IrNaRbBr6 [#149] / HSE06 hybrid DFT / calculated minimum vertical gap between the valence and conduction bands: 1.15 eV
NiCuGa [Cm] / r2SCAN meta-GGA / lightness (L*): 74 / CIE 1976 a* coordinate: 7 / b* value: 1 / C*: 7
InYI6 [#5] / r2SCAN+rVV10 shifted to the HSE06 gap / RI at 589 nm (close to the ab-plane normal): 2.31 / refractive index at 589 nm for light polarized at 4° to a: 2.40 / n (E ∥ b, λ = 589 nm): 2.41
Sn12ScSr3 [#123] / r2SCAN meta-GGA / bulk modulus B: 48 GPa